Calculations on ZrAg₃NaSe₂S₂ (space group #35) with r²SCAN yield an electron effective mass of 0.32 electron masses.
With r²SCAN, we obtain for lead substituting for niobium (Pb_Nb) in A15 IrNb₃ (1 out of 24) a density of states within about 0.4 eV of the Fermi level of 0.664 states/eV per atom.
Calculations on a neutral missing oxygen atom (Va_O) (site 3 of 4) in magnesium pyrovanadate (space group #15) (simulation box of 44 atoms) with r²SCAN yield a net spin moment of the cell of 2 μB.
Calculations on a neutral yttrium interstitial (Yᵢ) in UY₆O₁₂ (space group #148) (simulation box of 38 atoms) with PBEsol+SOC (remark: doubtful: the moment doesn't fit the electron count, so bands are partly filled on this k-mesh) yield a net spin moment of the cell of 2.227 μB, a largest spin moment on one atom of 1.201 μB and a largest orbital moment on one atom, in size of 1.210 μB.
With PBEsol, we obtain for BiCuPd₁₄ (space group #38) a density of states within about 0.4 eV of the Fermi level of 1.338 states/eV per atom.
With MS1, we obtain for PdRb₂F₃Br (space group #38) (remark: doubtful) a calculated widest gap near the Fermi level of 1.958 eV.
With r²SCAN, we obtain for a neutral Zr-on-In antisite in Zr3InCN (space group P-3m1) (36-atom cell) a density of states within about 0.4 eV of the Fermi level of 0.415 states/eV per atom.
Calculations on a sheet of Mo₂SSeTe₂ (space group #12) (2L) with LDA yield an ionization energy of 4.20 eV.
With r²SCAN, we obtain for a neutral missing lanthanum atom (v_La) in GaIr₃La₂ (space group #166) (simulation box of 24 atoms) a density of states within about 0.4 eV of the Fermi level of 0.525 states/eV per atom.
Calculations on Li4IrO5 (space group I4/m) with PBEsol yield a formation energy of -1.54 eV per atom.
With WC, we obtain for indium substituting for magnesium (In_Mg) in AgMgBa (space group #62) (1 out of 8) a density of states within about 0.4 eV of the Fermi level of 0.655 states/eV per atom.
With PBEsol, we obtain for AuPd₄Sc₅(110) surface (space group #123) (d_slab = 9.2 Å) a work function of 3.59 eV.
With BEEF-vdW, we obtain for the (110) surface of Ta5Fe (space group P4/mmm) (9.0 Å film) a work function of 4.81 eV.
With rMS-RPBEl, we obtain for InSrN (space group #129) (remark: doubtful: it includes the strain energy of another functional's geometry) a formation energy of -0.35 eV per atom.
With WC, we obtain for gold substituting for palladium (Au_Pd) in PdRuP (space group #216) (1 out of 8) a density of states within about 0.4 eV of the Fermi level of 0.419 states/eV per atom.
With r2SCAN+SOC, we obtain for zirconium substituting for lanthanum (Zr_La) (site 3 of 3) in La₅BaSb₆ (space group #12) (1 out of 15) a density of states within about 0.4 eV of the Fermi level of 0.352 states/eV per atom.